First-principles data

With r²SCAN, we obtain for Se_S in 2H-WS2 (2H polytype, at the measured lattice, charge 0) (remark: such values missed their lab check, which had only other elements) an initial-state W 4f binding-energy shift from the perfect crystal (mean over 3 atoms 2.5 Å from the defect's centre) of -0.06 eV, an initial-state S 2p binding-energy shift from the perfect crystal (mean over 6 atoms 3.2 Å from the defect's centre) of 0.00 eV, an initial-state S 2p binding-energy shift from the perfect crystal (one atom 3.3 Å from the defect's centre) of -0.02 eV, an initial-state S 2p binding-energy shift from the perfect crystal (mean over 3 atoms 3.4 Å from the defect's centre) of 0.02 eV, an initial-state W 4f binding-energy shift from the perfect crystal (mean over 2 atoms 4.0 Å from the defect's centre) of -0.01 eV and an initial-state S 2p binding-energy shift from the perfect crystal (mean over 2 atoms 4.6 Å from the defect's centre) of -0.02 eV.